Crystal  Space group  Case  Functional  Remark  Result
Fe₄NiIn₂  C2/m  -  PBEsol+DMFT  -  largest paramagnetic-state d-shell local moment at long times 2.144 μB; maximum equal-time d-shell moment 2.513 μB
ZrTiFe2Ir2Ga2  P-4m2  -  PBEsol+DMFT  -  largest paramagnetic-state d-shell local moment at long times 0.183 μB; maximum equal-time d-shell moment 1.702 μB; quasi-particle mass in units of the bare band mass 1.451
TiNiSi-type MnNiGe  -  (010)-oriented surface, 5.4 Å thick film  PBEsol+DMFT  -  largest paramagnetic-state d-shell local moment at long times 3.769 μB; maximum equal-time d-shell moment 3.870 μB
HfMn2Pt9  P4/mmm  Ag substituting for Pt (site 4 of 4), 11.1% Ag  PBEsol+DMFT  -  largest paramagnetic-state d-shell local moment at long times 4.056 μB; maximum equal-time d-shell moment 4.148 μB
Sc3Ir2Co  P-3m1  -  PBEsol+DMFT  -  largest paramagnetic-state d-shell local moment at long times 0.388 μB; maximum equal-time d-shell moment 1.451 μB; quasi-particle mass in units of the bare band mass 1.535
Ni2AuCu  I-4m2  (100) surface, 3.7 Å film  PBEsol+DMFT  -  largest paramagnetic-state d-shell local moment at long times 0.664 μB; maximum equal-time d-shell moment 1.021 μB; quasi-particle mass in units of the bare band mass 5.015
Fe₁₃Ge₃  Pm-3m  -  PBEsol+DMFT  -  largest paramagnetic-state d-shell local moment at long times 2.311 μB; maximum equal-time d-shell moment 2.573 μB
Pd₃NiSb₈  R-3  (0001)-oriented surface, 3.7 Å thick film  PBEsol+DMFT  -  largest paramagnetic-state d-shell local moment at long times 0.035 μB; maximum equal-time d-shell moment 0.937 μB; quasi-particle mass in units of the bare band mass 1.018
VCr₂Mn  I4/mmm  -  PBEsol+DMFT  -  largest paramagnetic-state d-shell local moment at long times 0.197 μB; maximum equal-time d-shell moment 1.977 μB
half-Heusler TiNiSb  -  platinum-on-nickel substitution, 1/8 substitution  PBEsol+DMFT  -  largest paramagnetic-state d-shell local moment at long times 0.377 μB; maximum equal-time d-shell moment 1.688 μB
RuTlTeO₆  P312  (11-20)-oriented surface, 10.5 Å thick film  PBEsol+DMFT  -  largest paramagnetic-state d-shell local moment at long times 0.665 μB; maximum equal-time d-shell moment 1.679 μB; quasi-particle mass in units of the bare band mass 1.494
BaRu₂O₆  Pbam  -  PBEsol+DMFT  -  largest paramagnetic-state d-shell local moment at long times 0.522 μB; maximum equal-time d-shell moment 1.763 μB; quasi-particle mass in units of the bare band mass 1.467
Fe5Si3  Im-3m  -  PBEsol+DMFT  -  largest paramagnetic-state d-shell local moment at long times 2.218 μB; maximum equal-time d-shell moment 2.510 μB
Ti₂FeCoSb₂  I-42d  -  PBEsol+DMFT  -  largest paramagnetic-state d-shell local moment at long times 0.798 μB; maximum equal-time d-shell moment 1.798 μB; quasi-particle mass in units of the bare band mass 1.648
Hf₂IrCo₂  -  (100) surface slab, slab thickness of about 10 Å, indexed in the ordered cell, Co atoms nearest the surface replaced with Ni  PBEsol+DMFT  -  largest paramagnetic-state d-shell local moment at long times 0.164 μB; maximum equal-time d-shell moment 1.402 μB; quasi-particle mass in units of the bare band mass 1.233
BaSrCaFeO6  F-43m  Mg substituting for Ca, 1 in 4  PBEsol+DMFT  -  largest paramagnetic-state d-shell local moment at long times 2.683 μB; maximum equal-time d-shell moment 2.989 μB
Y2CrPt3Si4  P-4m2  neutral Pt vacancy (5-fold site), 30-atom cell  PBEsol+DMFT  -  largest paramagnetic-state d-shell local moment at long times 2.825 μB; maximum equal-time d-shell moment 3.235 μB
Ni2Ge  P63/mmc  Cr substituting for Ge, 25% Cr  PBEsol+DMFT  -  largest paramagnetic-state d-shell local moment at long times 3.272 μB; maximum equal-time d-shell moment 3.578 μB
RhPt₃  Pm-3m  (111)-oriented surface, 4.5 Å thick film  PBEsol+DMFT  -  largest paramagnetic-state d-shell local moment at long times 0.349 μB; maximum equal-time d-shell moment 1.351 μB; quasi-particle mass in units of the bare band mass 1.146
ZrMnRh₂  Fm-3m  neutral zirconium monovacancy, 32-atom simulation cell  PBEsol+DMFT  -  largest paramagnetic-state d-shell local moment at long times 4.061 μB; maximum equal-time d-shell moment 4.149 μB
Na₃CrO₄  I-42m  (100)-oriented surface, 12.5 Å thick film  PBEsol+DMFT  -  largest paramagnetic-state d-shell local moment at long times 1.762 μB; maximum equal-time d-shell moment 2.209 μB
FeAl  Pm-3m  -  PBEsol+DMFT  -  largest paramagnetic-state d-shell local moment at long times 0.585 μB; maximum equal-time d-shell moment 1.733 μB
FeAu₄  I4/mmm  (001)-oriented surface, 9.9 Å thick film  PBEsol+DMFT  -  largest paramagnetic-state d-shell local moment at long times 2.758 μB; maximum equal-time d-shell moment 2.882 μB
MgNi₂P₂  I4/mmm  aluminum-on-nickel substitution, 1/10 substitution  PBEsol+DMFT  -  largest paramagnetic-state d-shell local moment at long times 0.049 μB; maximum equal-time d-shell moment 0.948 μB
Nb₃NiS₆  P6₃22  -  PBEsol+DMFT  -  largest paramagnetic-state d-shell local moment at long times 0.616 μB; maximum equal-time d-shell moment 1.677 μB
BiInNi2O6  R3  Pb substituting for Bi, 1 in 4  PBEsol+DMFT  -  largest paramagnetic-state d-shell local moment at long times 1.658 μB; maximum equal-time d-shell moment 1.785 μB
ScHfIrCo  F-43m  -  PBEsol+DMFT  -  largest paramagnetic-state d-shell local moment at long times 0.666 μB; maximum equal-time d-shell moment 1.517 μB; quasi-particle mass in units of the bare band mass 1.974
La2Co3RhPt6  C2/m  -  PBEsol+DMFT  not the ground state  largest paramagnetic-state d-shell local moment at long times 1.348 μB; maximum equal-time d-shell moment 1.805 μB; quasi-particle mass in units of the bare band mass 2.816
Ru2Ir2CuAl3  R-3m  -  PBEsol+DMFT  -  largest paramagnetic-state d-shell local moment at long times 0.194 μB; maximum equal-time d-shell moment 1.447 μB; quasi-particle mass in units of the bare band mass 1.183
MnB  Cmcm  lutetium-on-manganese substitution, dopant: Lu, 25%  PBEsol+DMFT  -  largest paramagnetic-state d-shell local moment at long times 2.044 μB; maximum equal-time d-shell moment 2.755 μB
Ca₂MgAg₄Al₃  P-4m2  titanium-on-calcium substitution, dopant: Ti, 25%  PBEsol+DMFT  -  largest paramagnetic-state d-shell local moment at long times 0.546 μB; maximum equal-time d-shell moment 1.748 μB
CoNi2InSb  P-6m2  Sn substituting for In, 1 in 6  PBEsol+DMFT  -  largest paramagnetic-state d-shell local moment at long times 0.218 μB; maximum equal-time d-shell moment 1.338 μB